[PBE] Cs4Tl3InI8 (P-3m1): volume per atom = 52 Å^3/atom
[PBE] ordered Cd₀.₅Zn₀.₅Te (I-42d): volume per atom = 33 Å^3/atom
[PBEsol] Pd₂Ni₅IrSi₈ (Cm): volume per atom = 13 Å^3/atom
[PBE] Sr₄HfZrO₈ (P2/m): volume per atom = 15 Å^3/atom